DFT results

Crystal; Case; Method; Remark; Result
N_O in amorphous Ga-Zn oxide (Ga:Zn = 1:5); at an O site originally bonded to Zn at 1.88 Å, Zn at 1.90 Å, Ga at 1.98 Å; HISS; "a learned potential made the glass; not checked against measurements, and a related check on crystals missed; one site in one model; includes a lasting rearrangement of the glass"; "energy of the oxygen vacancy filling reaction with half a molecule of N₂ (defect charge 0 unfilled and -1 filled, Fermi level at the conduction band minimum, negative if favoured) 0.71 eV; energy of the oxygen vacancy filling reaction with half a molecule of N₂ (defect charge +2 unfilled and -1 filled, Fermi level at the conduction band minimum, negative if favoured) -0.55 eV"
F_O in amorphous In-Ga oxide (In:Ga = 1:2); at an O site originally bonded to Ga at 1.87 Å, Ga at 1.88 Å, Ga at 2.04 Å; DD-PBE0; "a learned potential made the glass; not checked against measurements; one site in one model"; "energy of the oxygen vacancy filling reaction with half a molecule of F₂ (defect charge 0 unfilled and +1 filled, Fermi level at the conduction band minimum, negative if favoured) -4.11 eV; energy of the oxygen vacancy filling reaction with half a molecule of F₂ (defect charge +2 unfilled and +1 filled, Fermi level at the conduction band minimum, negative if favoured) -4.66 eV"